Calculated properties

1. η-TiNi3 (P63/mmc), r2SCAN structure: PBEsol + Boltzmann transport with a constant mean free path (remark: not checked against measurements) transverse orbital magnetoresistance Δρ/ρ (averaged over three axes, with field times mean free path at 100 T nm) 0.81 %, transverse orbital magnetoresistance Δρ/ρ (averaged over three axes, with field times mean free path at 1000 T nm) 42 %, longitudinal orbital magnetoresistance Δρ/ρ (averaged over three axes, with field times mean free path at 100 T nm) 0.13 %, longitudinal orbital magnetoresistance Δρ/ρ (averaged over three axes, with field times mean free path at 1000 T nm) 3.2 %
2. pair of neutral O and Y atoms in vacuum, lowest state found, E(AB) − E(A) − E(B): scalar-relativistic Hartree-Fock (remark: not checked against measurements) interaction energy (1 Å apart) 41.07 eV, interaction energy (1.1 Å apart) 22.60 eV, interaction energy (1.2 Å apart) 11.61 eV, interaction energy (1.3 Å apart) 4.873 eV, interaction energy (1.4 Å apart) 0.681 eV, interaction energy (1.5 Å apart) -1.874 eV